Simulation summary

| Crystal | Space group | Case | Method | Work function Φ [eV] |
|---|---|---|---|---|
| BeOsSi | Fdd2, #43 | (100) slab | r²SCAN | 4.8 |
| C2ScW | Pnma, #62 | (103) slab | r²SCAN | 4.1 |
| GaSi3Zr2 | Pmma, #51 | (013) slab | r²SCAN | 4.0 |
| SeZr3 | P42/n, #86 | (001) slab | r²SCAN | 3.5 |
| Au2CuO4 | I41/a, #88 | (211) slab | r2SCAN+U+rVV10 | 6.5 |
| AgAl4 | R-3m, #166 | (10-14) slab | r²SCAN | 4.2 |
| STa | P-6m2, #187 | (0001) slab | r²SCAN | 5.2 |
| Ga2LiTa | P4/mmm, #123 | (211) slab | GGA-PBEsol | 4.0 |
| RePt2 | P-3m1 | (01-12) surface | r2SCAN+rVV10 | 5.1 |
| Zr4SnC3 | P63/mmc | (10-10) surface | GGA-PBEsol | 3.7 |
| Cu4Dy2Mg2S9Sr2 | C2/m, #12 | (001) slab | r²SCAN | 4.9 |
| Al2FeOsTa2 | P21/m, #11 | (20-1) slab | r²SCAN | 4.2 |